formula; space group; theory; incompressibility [GPa]
ordered Cu4Te0.5S2.5; F-43m, cubic; DFT (r2SCAN); 89
Ba2Ca2As2O; I4/mmm, tetragonal; r2SCAN+rVV10; 52